DFT results

We ran rVV10 on ordered MoVSe$_{3.5}$Te$_{0.5}$ (space group Cm, monoclinic) and found that its density of states within about 0.4 eV of the Fermi level is 0.265 states/eV per atom, its spin polarisation near the Fermi level is -24.11 % and its largest spin moment on one atom is 0.928 μB.
We ran r²SCAN+rVV10 on Sb substituting for Sn in CoSn2 (space group I4/mcm) (25% Sb) and found that its density of states within about 0.4 eV of the Fermi level is 0.498 states/eV per atom.